DFT results

When the (101) surface of ErRh2Si2 [I4/mmm] (ending in half a plane of Er over Rh) is calculated with r2SCAN, the Er surface-atom displacement along the outward normal, referenced to the slab center is -0.30 angstrom.
When the (01-12) surface of Nb2O3F3 [R-3m] (half a plane of OF termination above Nb) is calculated with r2SCAN, the F surface-atom displacement along the outward normal, referenced to the slab center is -0.21 angstrom and the O surface-atom displacement along the outward normal, referenced to the slab center is -0.04 angstrom.
We ran r2SCAN on the (001) surface of Mg2WO5 [Cmcm] (Mg termination above O) and found that its Mg surface-atom displacement along the outward normal, referenced to the slab center is -0.95 angstrom.
We ran r²SCAN+rVV10 on the (110) surface of LaY3As4 [Cmmm] (half a plane of LaY termination above 2 As) and found that its Y surface-atom displacement along the outward normal, referenced to the slab center is -0.54 angstrom and its La surface-atom displacement along the outward normal, referenced to the slab center is -0.25 angstrom.
We ran r²SCAN+rVV10 on the (100) surface of PbTe2 [Pa-3] (Te termination above Pb) and found that its Te surface-atom displacement along the outward normal, referenced to the slab center is -0.13 angstrom.
We ran r2SCAN on the (10-11) surface of LaZrNi2Ge2 [P-3m1] (half a plane of Zr termination above Ni) and found that its Zr surface-atom displacement along the outward normal, referenced to the slab center is -0.52 angstrom.
When the (130) surface of BaCuScSe3 [Cmcm] (Cu termination above Ba) is calculated with r2SCAN, the Cu surface-atom displacement along the outward normal, referenced to the slab center is -0.51 angstrom.
We ran r2SCAN on the (201) surface of Y3ScO6 [Ia-3] (Y termination above YO2) and found that its Y surface-atom displacement along the outward normal, referenced to the slab center is -0.03 angstrom.
We ran r2SCAN on the (100) surface of cubic dititanium carbide (Ti2C termination above Ti2C) and found that its C surface-atom displacement along the outward normal, referenced to the slab center is 0.07 angstrom.
We ran r2SCAN on the (10-12) surface of hP12-tungsten diboride [P63/mmc] (W termination above B) and found that its W surface-atom displacement along the outward normal, referenced to the slab center is -0.28 angstrom.
We ran r2SCAN on the (10-11) surface of Li13Sn5 [P-3m1] (half a plane of Sn termination above Li, Li, Li, Li, Sn, Li, Li and Sn) and found that its Sn surface-atom displacement along the outward normal, referenced to the slab center is -0.29 angstrom.
We ran r²SCAN+rVV10 on the (110) surface of PtPb3Bi [P42/mnm] (Bi termination above 4 Pb) and found that its Bi surface-atom displacement along the outward normal, referenced to the slab center is -0.06 angstrom.
When the (010) surface of Mn3Sb4(N2H4)2(OH)2S8 [P-1] (Mn termination above HS) is calculated with r²SCAN+rVV10, the Mn surface-atom displacement along the outward normal, referenced to the slab center is -2.06 angstrom.
We ran r2SCAN on the (11-20) surface of BaZn2F6 [P-31m] (2 F termination above F) and found that its F surface-atom displacement along the outward normal, referenced to the slab center is -0.15 angstrom.
When the (001) surface of Ce4Tm11S22 [C2/m] (ending in S over S) is calculated with r2SCAN, the S surface-atom displacement along the outward normal, referenced to the slab center is -0.56 angstrom.
When the (100) surface of CaFe2O4-type BaGd2O4 (half a plane of Ba termination above O) is calculated with r2SCAN, the Ba surface-atom displacement along the outward normal, referenced to the slab center is -0.13 angstrom.
When the (001) surface of θ-CuGa2 [P4/mmm] (Ga termination above Cu) is calculated with r2SCAN, the Ga surface-atom displacement along the outward normal, referenced to the slab center is 0.17 angstrom.
When the (100) surface of Sb2O3 [Pccn] (ending in Sb over O) is calculated with r2SCAN, the Sb surface-atom displacement along the outward normal, referenced to the slab center is -0.11 angstrom.
When the (101) surface of Pt5SnP [P4/mmm] (half a plane of Pt termination above Pt and Pt) is calculated with r2SCAN, the Pt surface-atom displacement along the outward normal, referenced to the slab center is -0.47 angstrom.
When the (001) surface of Cu3SbSe4 [I-42m] (ending in half a plane of Cu over 2 Se) is calculated with r2SCAN, the Cu surface-atom displacement along the outward normal, referenced to the slab center is -1.19 angstrom.
When the (100) surface of CsLa2CuSe4 [Cmcm] (ending in CsLa2CuSe4 over CsLa2CuSe4) is calculated with r²SCAN+rVV10, the Cs surface-atom displacement along the outward normal, referenced to the slab center is 0.20 angstrom, the Cu surface-atom displacement along the outward normal, referenced to the slab center is -0.57 angstrom and the La surface-atom displacement along the outward normal, referenced to the slab center is -0.23 angstrom.
We ran r²SCAN+rVV10 on the (001) surface of CrSnSe3 [P21/m] (Se termination above Se and Sn) and found that its Se surface-atom displacement along the outward normal, referenced to the slab center is 0.01 angstrom.
We ran r2SCAN on the (20-1) surface of Bi5Zr2O12 [C2/m] (half a plane of Bi termination above Bi and 2 O) and found that its Bi surface-atom displacement along the outward normal, referenced to the slab center is -0.25 angstrom.
When the (001) surface of LaCu2Ge2 [I4/mmm] (half a plane of La termination above Ge) is calculated with r2SCAN, the La surface-atom displacement along the outward normal, referenced to the slab center is -0.37 angstrom.